Computed values

HSE06 on r2SCAN geometries run on amorphous InGaZnO4 of low density (5.24 g/cm³), Zn atom (bonded to 4 O; 2.53 Å from the defect) at interstitial H (charge +1; as a hydroxyl; nearest metals Ga at 2.4 Å, Zn at 2.5 Å, Ga at 2.7 Å, Ga at 3.4 Å and Zn at 3.5 Å) (remark: such values missed their lab check; a learned potential made the glass; the sign means little, as η is near 1) finished: ⁶⁷Zn quadrupolar coupling constant C_Q = -17.9 MHz